{"compound": "MoSSe", "system": "ultrathin sheet", "method": "DFT (LDA)", "remark": "doubtful", "electron affinity [eV]": 4.49}
{"compound": "WSTe", "system": "ultrathin sheet", "method": "HSE06@PBE", "remark": "doubtful", "electron affinity [eV]": 4.12}